First-principles data

HfTa [R-3m], (11-20) surface, 9.1 Å film | DFT-PBE | calculated band gap 0.00 eV
AsSbI6 [R3], 2D slab, 1L | PBEsol+D3(BJ) | ionization energy 5.80 eV
BaSnS2 [P21/c] | HSE06@PBE | calculated smallest direct gap 2.455 eV; vs experiment: band gap 2.4 eV (monoclinic)
Al4SbAs2P [P-42m] | DFT-PBE | density 3.495 g/cm³ | mean distance to the nearest neighbour 2.473 Å | lattice constant a 5.801 Å | lattice constant c 5.796 Å | mean distance from Sb to its 4 nearest neighbours 2.618 Å | mean distance from As to its 4 nearest neighbours 2.500 Å
ScV4N5 (scandium vanadium nitride) [P4/mmm], neutral missing vanadium atom, periodic cell with 30 atoms | DFT-PBE | mean outward shift of the defect site's first shell of neighbours 0.103 Å | largest shift of a host atom 0.197 Å
Al2NP [R3m], (11-20) surface, 5.2 Å film | DFT-PBE | surface energy 0.75 J/m2
2H-niobium disulfide [P6_3/mmc], 2D slab, 5L | PBE+D3(BJ) | mean distance to the nearest neighbour 2.467 Å | height between the outermost atoms 27.08 Å | mean spacing of the layers 5.985 Å
GaNbS2Se2 [Pm] | PET-OMAD-S+D3(BJ) (machine-learned potential) | volume 19.5 Å³/atom
WMo3Te8 (tungsten molybdenum telluride) [P-6m2], neutral missing Te atom (site 1 of 4), pure-element reservoirs, 36-atom supercell | PET-OMat-S (machine-learned potential) (remark: doubtful: it includes the strain energy of another functional's geometry) | defect formation energy 2.16 eV
NbVO5 [Cm], (010) surface, 3.7 Å film | SCAN | electron affinity 4.70 eV
K8Ag2Au2BiSb3 [Cm] | DFT-PBE | calculated band gap 1.08 eV
Ga4AlP5 [I-4m2] | DFT-PBE | calculated widest gap near the Fermi level 1.572 eV | calculated gap between filled and empty levels 1.572 eV
NiCu2 [Fm-3m], (111) surface, 19.0 Å film | vdW-DF-cx | work function 5.15 eV
HfZr2TiO8 (hafnium zirconium titanium oxide) [Pm], neutral missing Zr atom (site 1 of 2), pure-element reservoirs, 24-atom supercell | MACE-MPA-0+D3(BJ) (machine-learned potential) | defect formation energy 15.36 eV
InAlO3 (indium aluminum oxide) [R3m], (11-20)-oriented surface, d_slab = 6.5 Å | DFT (LDA) | electron affinity 5.24 eV
Mo2AsP (100) [Pmn2_1], d_slab = 4.9 Å | DFT-PBEsol | mean distance to the nearest neighbour 2.418 Å | distance between the film's outermost nuclei 3.575 Å | shortest distance between two atoms 2.337 Å